Q: What does r2SCAN+D3(BJ)-ATM give for the neutral In_Zr defect (site 1 of 2) in Zr-In compound Zr₃In (I4/mmm, No. 139) (supercell of 36 atoms)?
A: The electronic density of states near the Fermi level (within about 0.4 eV) is 0.880 states/eV per atom.

Q: What does r²SCAN give for the Pb_Sb defect in strontium calcium antimonide (SrCaSb) (I4/mmm, No. 139) (1-in-10 replacement)?
A: The lattice parameter a is 4.889 Å, the lattice parameter c is 17.39 Å, the doped-site bond distance d_avg, averaged over the 9 nearest neighbours is 3.406 Å and the relative change in volume per atom is 0.156 %.

Q: What does r²SCAN give for ordered InTe₀.₅S₀.₅(110) (Pmn2₁, No. 31) (6.3 Å thin film)?
A: The CBM depth below vacuum is 3.49 eV.

Task: estimate the PBEsol result for the (10-10) surface of Co-Ga-Al compound CoGa₂Al₆ (P-62m, No. 189) (17.8 Å thin film).
Answer: electronic density of states near the Fermi level (within about 0.2 eV) 0.339 states/eV per atom